* Na3LiF4 (space group Pm-3m): WC (remark: doubtful: it includes the strain energy of another functional's geometry) enthalpy of mixing ΔH_mix from the Fm-3m end members LiF and NaF 51.57 meV per atom